First-principles data

We ran r²SCAN on RuO₂ (C2/m) and found that its shortest interatomic distance is 1.909 angstrom.

We ran PET-MAD-S 1.6 (machine-learned potential) on HfNbWC₃(112̄0) (P3m1) (thickness t = 9.5 Å) and found that its surface energy per unit area is 3.2 J/m^2.

We ran AM05 on a neutral Rb vacancy in ordered Cs₁.₅Rb₀.₅CuP (Pm) (supercell size: 32 atoms, reference: pure elements) (remark: doubtful: it includes the strain energy of another functional's geometry) and found that its defect formation energy is 0.8 eV.

When vanadium-site Ti in VAl₄O₇ (Cmcm) (sublattice concentration 1/4) is calculated with PBEsol+DMFT, the largest long-lived d-shell local moment in the paramagnetic state is 2.956 μ_B and the maximum short-time (τ = 0) d-shell moment is 3.010 μ_B.